First-principles data

## a free-standing (011) film of 8 cation layers cut from monoclinic (P21/c) Hf0.5Zr0.5O2, Hf and Zr in alternate planes, with 2 × (O replaced by 2 F) on each face per 38 Å² cell
r2SCAN+rVV10 results
remark: not checked against measurements
surface stress component parallel to the 5.11 Å lattice vector (positive = tensile): -1.13 N/m
in-plane surface stress normal to the 5.11 Å lattice vector (positive = tensile): 0.32 N/m
abs. shear surface stress (along the 5.11 Å cell axis): 0.75 N/m